CdInNpBr₆ (space group P3̄1c, #163)
functional: r²SCAN+U
principal EFG component Vzz at the Cd site: -0.062 ×10²¹ V/m²
Cd quadrupolar asymmetry parameter ηQ: 0.00
principal EFG component Vzz at the In site: -0.40 ×10²¹ V/m²
In quadrupolar asymmetry parameter ηQ: 0.00
absolute value of the nuclear quadrupole coupling constant of indium: 7.51 MHz
highest NQR transition frequency for In: 1.25 MHz

AcOs₂Si₂ (space group I4/mmm, #139)
functional: DFT-r2SCAN
principal EFG component Vzz at the Ac site: -46.4 ×10²¹ V/m²
Ac quadrupolar asymmetry parameter ηQ: 0.00
principal EFG component Vzz at the Si site: 3.26 ×10²¹ V/m²
Si quadrupolar asymmetry parameter ηQ: 0.00

TiFeIr4Zn2 (space group P4/mmm)
functional: DFT-r2SCAN
principal EFG component Vzz at the Ti site: -0.35 ×10²¹ V/m²
Ti quadrupolar asymmetry parameter ηQ: 0.00
absolute value of the nuclear quadrupole coupling constant of titanium: 2.07 MHz
highest NQR transition frequency for Ti: 0.444 MHz
principal EFG component Vzz at the Fe site: 0.38 ×10²¹ V/m²
Fe quadrupolar asymmetry parameter ηQ: 0.00

Tl₂BaSn₂S₄ (space group C2/m, #12)
functional: r²SCAN+rVV10
principal EFG component Vzz at the Tl site: -9.45 ×10²¹ V/m²
Tl quadrupolar asymmetry parameter ηQ: 0.49
principal EFG component Vzz at the Ba site: -13.4 ×10²¹ V/m²
Ba quadrupolar asymmetry parameter ηQ: 0.37
absolute value of the nuclear quadrupole coupling constant of barium: 76.3 MHz
highest NQR transition frequency for Ba: 39.0 MHz

indium(II) selenide (space group I4/mcm, #140)
functional: r²SCAN+rVV10
principal EFG component Vzz at the Se site: -16.9 ×10²¹ V/m²
Se quadrupolar asymmetry parameter ηQ: 0.42

Y2SbTe (space group R3m)
functional: r²SCAN+rVV10
principal EFG component Vzz at the Sb site: 2.57 ×10²¹ V/m²
Sb quadrupolar asymmetry parameter ηQ: 0.00
absolute value of the nuclear quadrupole coupling constant of antimony: 33.8 MHz
highest NQR transition frequency for Sb: 10.1 MHz
principal EFG component Vzz at the Te site: 0.90 ×10²¹ V/m²
Te quadrupolar asymmetry parameter ηQ: 0.00

ilmenite-type TlSbO₃
functional: r²SCAN+rVV10
principal EFG component Vzz at the Tl site: -11.4 ×10²¹ V/m²
Tl quadrupolar asymmetry parameter ηQ: 0.00
principal EFG component Vzz at the Sb site: 4.16 ×10²¹ V/m²
Sb quadrupolar asymmetry parameter ηQ: 0.00
absolute value of the nuclear quadrupole coupling constant of antimony: 54.6 MHz
highest NQR transition frequency for Sb: 16.4 MHz

La₃ScMg₂ (space group Cmmm, #65)
functional: DFT-r2SCAN
principal EFG component Vzz at the Sc site: 1.87 ×10²¹ V/m²
Sc quadrupolar asymmetry parameter ηQ: 0.18
absolute value of the nuclear quadrupole coupling constant of scandium: 9.92 MHz
highest NQR transition frequency for Sc: 2.12 MHz

Na₃Mg₂NpO₆ (space group C2/m, #12)
functional: r²SCAN+U
principal EFG component Vzz at the Mg site: 0.52 ×10²¹ V/m²
Mg quadrupolar asymmetry parameter ηQ: 0.51
absolute value of the nuclear quadrupole coupling constant of magnesium: 2.51 MHz
highest NQR transition frequency for Mg: 0.719 MHz

NaCrVSe₄ (space group Pm, #6)
functional: DFT-r2SCAN
principal EFG component Vzz at the Na site: -0.68 ×10²¹ V/m²
Na quadrupolar asymmetry parameter ηQ: 0.10
absolute value of the nuclear quadrupole coupling constant of sodium: 1.71 MHz
highest NQR transition frequency for Na: 0.856 MHz
principal EFG component Vzz at the Cr site: -0.70 ×10²¹ V/m²
Cr quadrupolar asymmetry parameter ηQ: 0.67

YPdPtAl (space group P6₃mc, #186)
functional: DFT-r2SCAN
principal EFG component Vzz at the Y site: -5.52 ×10²¹ V/m²
Y quadrupolar asymmetry parameter ηQ: 0.00
principal EFG component Vzz at the Pd site: -2.30 ×10²¹ V/m²
Pd quadrupolar asymmetry parameter ηQ: 0.00
absolute value of the nuclear quadrupole coupling constant of palladium: 36.8 MHz
highest NQR transition frequency for Pd: 11.0 MHz

K₂Pt(CN)₄Cl₂ (space group P2₁/c, #14)
functional: DFT-r2SCAN
principal EFG component Vzz at the K site: 1.03 ×10²¹ V/m²
K quadrupolar asymmetry parameter ηQ: 0.14
absolute value of the nuclear quadrupole coupling constant of potassium: 1.50 MHz
highest NQR transition frequency for K: 0.752 MHz
principal EFG component Vzz at the Cl site: 32.1 ×10²¹ V/m²
Cl quadrupolar asymmetry parameter ηQ: 0.03

C₂₂H₁₄BrN₃ (space group Cc, #9)
functional: r²SCAN+rVV10
principal EFG component Vzz at the Br site: 73.3 ×10²¹ V/m²
Br quadrupolar asymmetry parameter ηQ: 0.10
absolute value of the nuclear quadrupole coupling constant of bromine: 547 MHz
highest NQR transition frequency for Br: 274 MHz

CsKThBr₆ (space group P3̄1c, #163)
functional: r²SCAN+rVV10
principal EFG component Vzz at the Cs site: 2.89 ×10²¹ V/m²
Cs quadrupolar asymmetry parameter ηQ: 0.00
absolute value of the nuclear quadrupole coupling constant of cesium: 0.239 MHz
highest NQR transition frequency for Cs: 0.051 MHz
principal EFG component Vzz at the K site: 0.57 ×10²¹ V/m²
K quadrupolar asymmetry parameter ηQ: 0.00

ScNbRh₂Bi₂ (space group Pmn2₁, #31)
functional: DFT-r2SCAN
principal EFG component Vzz at the Sc site: 1.17 ×10²¹ V/m²
Sc quadrupolar asymmetry parameter ηQ: 0.06
absolute value of the nuclear quadrupole coupling constant of scandium: 6.20 MHz
highest NQR transition frequency for Sc: 1.33 MHz
principal EFG component Vzz at the Nb site: -1.03 ×10²¹ V/m²
Nb quadrupolar asymmetry parameter ηQ: 0.91

Ca₂YPt₇P₃ (space group I4̄m2, #119)
functional: DFT-r2SCAN
principal EFG component Vzz at the Ca site: 0.42 ×10²¹ V/m²
Ca quadrupolar asymmetry parameter ηQ: 0.57
absolute value of the nuclear quadrupole coupling constant of calcium: 0.417 MHz
highest NQR transition frequency for Ca: 0.086 MHz
principal EFG component Vzz at the Y site: 0.30 ×10²¹ V/m²
Y quadrupolar asymmetry parameter ηQ: 0.00